{"formula": "Ta₄Pd", "sg": "Fmmm, orthorhombic", "xc": "DFT (r2SCAN)", "DOS within ~0.2 eV of E_F [states/eV per atom]": 0.956}
{"formula": "MgPb4S4Se", "sg": "C2/m", "case": "(100) surface, 11.8 Å film", "xc": "DFT-PBEsol", "specific surface energy [J/m2]": 0.41}